Computed values

At the GGA-PBE level, LiAuS2 (P1) shows a mass density of 5.477 g/cm3, a mean nearest-neighbor separation of 2.391 Å, a unit-cell edge length a of 7.024 Å, a b of 7.323 Å and a lattice parameter c of 7.729 Å. According to PET-OMat-S (machine-learned potential), calcite-type VBO₃ (R3̄c) has a wavenumber of the lowest-lying optical phonon at the Brillouin zone centre (negative if imaginary) of 214.0 1/cm.